Computed values

GGA-PBEsol gives AuCs$_{5}$O$_{2}$S (space group P4/mmm, No. 123) (remark: doubtful) a hole mass (harmonic mean over directions) of 1.671 m_e.
r2SCAN+D3(BJ) gives aluminium thiophosphate (space group I-4, No. 82) (remark: doubtful) a hole mass (harmonic mean over directions) of 0.936 m_e.
r2SCAN+D3(BJ)-ATM gives MgO$_{5}$TiZr (space group Cmc2$_{1}$, No. 36) (remark: doubtful) a hole mass (harmonic mean over directions) of 1.190 m_e.
mBEEF predicts that Na2BeS2 (space group Ibam) has a hole mass (harmonic mean over directions) of 2.278 m_e.
DFT-LDA gives MgO$_{6}$SeSn (space group P312, No. 149) (remark: doubtful) a hole mass (harmonic mean over directions) of 3.587 m_e.
r2SCAN+D3(BJ)-ATM predicts that BrCs$_{2}$IORb$_{2}$ (space group I4mm, No. 107) (remark: doubtful) has a hole mass (harmonic mean over directions) of 1.458 m_e.
WC predicts that NbRhSi (space group F-43m, No. 216) has a hole mass (harmonic mean over directions) of 0.396 m_e.
GGA-PBEsol predicts that LaScSe3 (space group Pnma) has a hole mass (harmonic mean over directions) of 0.323 m_e, a shear modulus (Hill average) of 31.33 GPa, a Young's modulus (Hill average) of 81.06 GPa, a Poisson's ratio (Hill average) of 0.294 and a longitudinal speed of sound in a polycrystal of 4.367 km/s.
r2SCAN+D4 gives Cd$_{2}$Hg$_{2}$MgS$_{6}$Zn (space group Cm, No. 8) a hole mass (harmonic mean over directions) of 0.417 m_e and an energy of mixing from Cd2Hg3ZnS6 and Cd2Mg3ZnS6 in the Cm structure of 0.584 meV/atom.
TM predicts that potassium metaarsenate (space group R-3, No. 148) (remark: doubtful) has a hole mass (harmonic mean over directions) of 4.229 m_e.
rev-vdW-DF2 gives Ag$_{3}$AuLi$_{4}$S$_{4}$ (space group C2/m, No. 12) a hole mass (harmonic mean over directions) of 0.464 m_e.
GGA-PBEsol gives potassium hexafluoroaurate(V) (space group R-3, No. 148) a hole mass (harmonic mean over directions) of 4.114 m_e, a shear modulus (Hill average) of 7.13 GPa, a Young's modulus (Hill average) of 18.32 GPa, an elastic constant C11 of 22.68 GPa and an elastic constant C12 of 8.88 GPa.
GGA-PBEsol predicts that Ag2Ga2SeTe3 (space group C2) (remark: doubtful: the gap is so narrow that the bands may be inverted) has a hole mass (harmonic mean over directions) of 0.075 m_e.
r²SCAN gives BaSiTe$_{3}$ (space group P-1, No. 2) (remark: doubtful) a hole mass (harmonic mean over directions) of 0.487 m_e.
TASK predicts that CGa$_{2}$O (space group P-4m2, No. 115) has a hole mass (harmonic mean over directions) of 0.506 m_e.
DFT-LDA predicts that F$_{6}$HfSr (space group Fm-3m, No. 225) (remark: doubtful) has a hole mass (harmonic mean over directions) of 5.884 m_e.
PBEsol+D3(BJ) gives CdCsLiS$_{2}$ (space group I-4m2, No. 119) a hole mass (harmonic mean over directions) of 0.604 m_e.
DFT-LDA predicts that Al$_{2}$As$_{3}$Ga (space group Cmc2$_{1}$, No. 36) has a hole mass (harmonic mean over directions) of 0.222 m_e.
GGA-PBEsol gives CaAg2SiS4 (space group I222) a hole mass (harmonic mean over directions) of 0.349 m_e, a shear modulus (Hill average) of 14.21 GPa, a Young's modulus (Hill average) of 39.18 GPa, a Poisson's ratio (Hill average) of 0.378 and a longitudinal speed of sound in a polycrystal of 4.160 km/s.
r²SCAN predicts that BaPb$_{2}$Te$_{3}$ (space group P-3m1, No. 164) has a hole mass (harmonic mean over directions) of 0.324 m_e.
GGA-PBEsol gives Al$_{2}$CaTe$_{4}$ (space group Cccm, No. 66) a hole mass (harmonic mean over directions) of 0.439 m_e, a shear modulus (Hill average) of 16.76 GPa, a Young's modulus (Hill average) of 42.35 GPa, a Poisson's ratio (Hill average) of 0.263 and a longitudinal speed of sound in a polycrystal of 3.327 km/s.
r2SCAN+D3(BJ) gives AlGaLi$_{2}$O$_{4}$ (space group I-4, No. 82) (remark: doubtful) a hole mass (harmonic mean over directions) of 3.333 m_e.
DFT-LDA gives CsKScInCl6 (space group R3) (remark: doubtful) a hole mass (harmonic mean over directions) of 0.901 m_e.
r2SCAN+rVV10 predicts that HfO$_{8}$Pb$_{6}$ (space group Fm-3m, No. 225) (remark: doubtful) has a hole mass (harmonic mean over directions) of 0.378 m_e.